Simulation summary

Rb2KAs (P63/mmc), neutral As vacancy, 32-atom cell
functional: HSE06
calculated maximum bandgap in the neighbourhood of the Fermi energy: 0.419 eV
calculated E_LUMO − E_HOMO: 0.000 eV

r-Al₂Ti, Co_Ti, substituted fraction x = 1/8
functional: PBEsol
DOS near E_F (about ±0.4 eV): 0.519 states/eV per atom
electron spin polarization in an energy window around E_F: -1.81 %
M_tot per cell: 0.446 μ_B
largest atomic spin magnetic moment: 0.282 μ_B

Ni₃PtCo(112̄0) (R3m), 7.7-Å-thick slab
functional: PBEsol
work function: 4.8 eV

In₆P₄AsSb (C2), V_P⁰ (site 3 of 4), 36 atoms/cell
functional: HSE06
calculated maximum bandgap in the neighbourhood of the Fermi energy: 0.250 eV
calculated E_LUMO − E_HOMO: 0.000 eV

Ir₃NbRu₆Cu₆ (P3m1)
functional: OFR2
DOS near E_F (about ±0.4 eV): 0.805 states/eV per atom

CoSe₂ (Fd3̄m)
functional: PBEsol+DMFT
maximum PM-phase persistent d-shell moment: 0.101 μ_B
maximum short-time (τ = 0) d-shell moment: 1.360 μ_B
effective mass enhancement: 1.157

Ag₂BeSiSe₄ (I4̄)
functional: DD-RSH-CAM
strong-absorption onset (α = 10 μm⁻¹): 3.648 eV
R(589 nm): 20.45 %
RI at 589 nm: 2.651
optical constant k at λ = 589 nm: 0.000
RI at 193 nm: 2.345
optical constant k at λ = 193 nm: 1.626

WNb₂TaP₄ (Pmm2), Hf_Nb (site 2 of 2), substituted fraction x = 1/8
functional: HSE06
DOS near E_F (about ±0.4 eV): 0.255 states/eV per atom

ScYCSe (R3m)
functional: PET-OMat-S (machine-learned potential)
formation energy from the elements: -1.1 eV per atom

InCdPS (R3m)
functional: r2SCAN
mean atomic volume: 26 Å^3/atom

SnAg₈ (I4/mmm)
functional: HSE12s
mean atomic volume: 18 Å^3/atom

RuSe₂ (C2/m), 2D sheet, 2 monolayers
functional: rMS-RPBEl
E_vac − E_CBM: 4.1 eV